Formula  Space group  Method  Result  experiment
La2WO6 (lanthanum tungsten oxide)  P2_12_12_1, #19  r²SCAN, of the electrons alone, at long wavelengths  refractive index 2.100; birefringence 0.033  -
K2SnSe3 (potassium tin selenide)  Cmc2_1, #36  r²SCAN+rVV10  volume 33 Å³ per atom  -
NaN3  R-3m  r²SCAN  electronic permittivity 2.29  electronic permittivity 2.2
BaRu2B2 (barium ruthenium boride)  I4/mmm, #139  PBEsol  resistivity at 300 K 105 μΩ cm  -